Computed values

## Sc2C (P-3m1), (10-10) surface, 14.2 Å film
SevenNet-l3i5 (machine-learned potential) results
specific surface energy: 1.12 J/m2

## Cr2AlC (R3m), (11-20) surface, 8.4 Å film
PET-OMat-S (machine-learned potential) results
specific surface energy: 2.63 J/m2

## rhombohedral Al$_{6}$C$_{3}$N$_{2}$ (R$\bar{3}$m, rhombohedral), $\mathrm{Pt_{Al}}$ defect (next to 1 C and 3 N), 1 in 24
GGA-PBEsol results
remark: doubtful
substitutional energy: 5.37 eV

## In5GaAl2As8 (Pm), neutral Al vacancy (site 1 of 2), 32-atom cell, from the pure elements
r²SCAN results
formation energy: 4.17 eV

## orthorhombic BaMgS$_{2}$ (barium magnesium sulfide) (Pnma, orthorhombic), (100) surface, 14.3 Å film
r²SCAN results
ionization potential (IP): 5.11 eV

## Pd3Ni2 (C2/c), neutral Ni-on-Pd antisite (next to 6 Ni and 6 Pd), 30-atom cell
r²SCAN results
near-Fermi-level density of states (DOS, window half-width ≈ 0.4 eV): 0.954 states/eV per atom
spin polarization near E$_{F}$: -66.89 %
net spin magnetization integrated over the cell: 16.71 Bohr magnetons
largest single-site spin moment (m$_{max}$): 1.072 Bohr magnetons

## orthorhombic nickel molybdate (Cmcm, orthorhombic)
PET-OMat-S (machine-learned potential) results
wavenumber of the lowest-lying optical phonon at the Brillouin zone centre (negative if imaginary): 104.3 cm^-1

## hexagonal BaPdP (barium palladium phosphide) (P6$_{3}$/mmc, hexagonal)
r²SCAN results
ΔH$_{f}$: -1.08 eV atom⁻¹

## trigonal MgCuAs (magnesium copper arsenide) (P3m1, trigonal)
GGA-PBEsol results
wavenumber of the lowest-lying optical phonon at the Brillouin zone centre (negative if imaginary): 61.07 cm^-1

## trigonal ordered Hf$_{0.25}$Zr$_{0.75}$SSe (P3m1, trigonal)
r²SCAN+D3(BJ) results
calculated maximum gap around the Fermi energy: 0.912 eV
calculated gap between the highest occupied and lowest unoccupied levels: 0.912 eV

## tetragonal Hf$_{2}$Ge (hafnium germanide) (I4/mcm, tetragonal), (101) surface, 6.1 Å film
r²SCAN results
electron work function: 3.41 eV

## orthorhombic HfCoSi$_{3}$ (hafnium cobalt silicide) (Cmmm, orthorhombic), (100) surface, 3.8 Å film
vdW-DF-cx results
remark: doubtful: it includes the strain energy of another functional's geometry
specific surface energy: 2.08 J/m2

## monoclinic Mg-Ga-Al compound Mg$_{2}$GaAl$_{2}$ (P2/m, monoclinic), (001) surface, 20.7 Å film
r²SCAN results
remark: doubtful
electron work function: 4.04 eV

## PdAu4In (C2/m)
HLE17 results
near-Fermi-level density of states (DOS, window half-width ≈ 0.4 eV): 0.281 states/eV per atom

## cubic potassium bismuthide, $\mathrm{Si_{Bi}}$ defect, 1 in 8
GGA-PBEsol results
remark: doubtful: the moment doesn't fit the electron count, so bands are partly filled on this k-mesh
net spin magnetization integrated over the cell: 1.25 Bohr magnetons
largest single-site spin moment (m$_{max}$): 0.710 Bohr magnetons

## tetragonal TbNi2P2 (I4/mmm), (100) facet, thickness t = 5.7 Å
PBEsol+DMFT results
largest long-lived d-shell local moment in the paramagnetic state: 0.060 Bohr magnetons
max. instantaneous d moment: 0.984 Bohr magnetons
quasiparticle mass enhancement: 1.166

## tetragonal CoNi$_{4}$Si$_{10}$ (cobalt nickel silicide) (I4/m, tetragonal)
GGA-PBEsol results
near-Fermi-level density of states (DOS, window half-width ≈ 0.4 eV): 0.233 states/eV per atom

## orthorhombic Ru-Co-Rh-Al compound Ru$_{3}$CoRh$_{2}$Al$_{6}$ (Cmmm, orthorhombic), neutral $\mathrm{V_{Al}}$ defect (14-fold site), 36-atom cell, from the pure elements
r²SCAN results
formation energy: 4.42 eV

## delafossite silver aluminum oxide (R$\bar{3}$m, rhombohedral), substitutional vanadium on the silver site, 1 in 7
r²SCAN results
net spin magnetization integrated over the cell: 3.926 Bohr magnetons
largest single-site spin moment (m$_{max}$): 2.762 Bohr magnetons

## EuRu2P2 (I4/mmm), Os substituting for Ru, 1 in 10
HISS results
near-Fermi-level density of states (DOS, window half-width ≈ 0.4 eV): 0.242 states/eV per atom
spin polarization near E$_{F}$: 13.17 %
net spin magnetization integrated over the cell: 34.96 Bohr magnetons
largest single-site spin moment (m$_{max}$): 6.929 Bohr magnetons

## rhombohedral BeZn$_{4}$S$_{3}$Te$_{2}$ (R3m, rhombohedral), (11$\bar{2}$0) surface, 7.9 Å film
EV93 results
ionization potential (IP): 5.06 eV

## monoclinic ordered K$_{2}$SiAs$_{0.5}$P$_{1.5}$ (Cm, monoclinic)
vdW-DF3-opt1 results
atomic volume: 26.8 A^3/atom

## trigonal Ga$_{2}$Al$_{6}$N$_{7}$P (P3m1, trigonal), neutral $\mathrm{V_{Al}}$ defect (site 5 of 6), 48-atom cell
HSE results
near-Fermi-level density of states (DOS, window half-width ≈ 0.4 eV): 0.062 states/eV per atom

## cubic Ti$_{4}$Co$_{7}$Ge$_{6}$ (titanium cobalt germanide) (Im$\bar{3}$m, cubic), $\mathrm{Zr_{Ti}}$ defect, 1 in 8
r²SCAN+rVV10 results
near-Fermi-level density of states (DOS, window half-width ≈ 0.4 eV): 0.702 states/eV per atom

## D022 MoNi3 (I4/mmm), (100) surface, 7.1 Å film
HISS results
calculated bandgap: 0.00 eV

## cubic Ta-Ir-Cu compound TaIrCu$_{4}$ (F$\bar{4}$3m, cubic)
r²SCAN results
atomic volume: 12.6 A^3/atom

## hexagonal La-Ir-Pt-Sn compound La$_{3}$Ir$_{2}$PtSn$_{3}$ (P$\bar{6}$2m, hexagonal), (10$\bar{1}$0) surface, 13.0 Å film
r²SCAN+SOC results
remark: doubtful: it includes the strain energy of another functional's geometry
specific surface energy: 1.12 J/m2

## triclinic Zn$_{3}$Cd$_{3}$Sn$_{5}$GeAs$_{12}$ (P1, triclinic)
MACE-MPA-0 (machine-learned potential) results
Voigt–Reuss–Hill shear modulus: 19.30 GPa
Hill Young's modulus E$_{H}$: 51.73 GPa
highest Gamma-point phonon wavenumber of the calculated cell: 230.8 cm^-1
ZnCdGe$_{2}$As$_{4}$–ZnCdSn$_{2}$As$_{4}$ mixing energy (P1 endmembers as reference): 2.889 meV atom⁻¹
VRH Poisson's ratio: 0.340
polycrystalline longitudinal elastic wave velocity v$_{l}$: 3.872 km/s

## rhombohedral beta-CuCNS, $\mathrm{Fe_{Cu}}$ defect, 1 in 8
r²SCAN results
net spin magnetization integrated over the cell: 3 Bohr magnetons
largest single-site spin moment (m$_{max}$): 2.473 Bohr magnetons

## RhPd3As8 (R-3), (0001) surface, 10.4 Å film
LDA results
remark: doubtful: the cells may differ in a second way, such as a distortion that only some of them made, so their differences needn't come from the stated change
electron work function: 5.00 eV

## orthorhombic Zr$_{4}$VC$_{2}$N$_{3}$ (Imm2, orthorhombic), neutral $\mathrm{v_{Zr}}$ defect (site 4 of 4), 30-atom cell
r²SCAN results
average outward displacement of the defect's nearest neighbors: 0.156 Å
max. displacement of host atoms: 0.212 Å

## TiCu2Al (Fm-3m), Au substituting for Al, 1 in 8
r²SCAN results
substitutional energy: 0.32 eV